1. Cd(OH)2 (space group P-3m1): r²SCAN+D4 magnetization M 0.00 μ_B/atom
2. NaInW2O8 (space group P2/c, monoclinic): r2SCAN magnetization M 0.00 μ_B/atom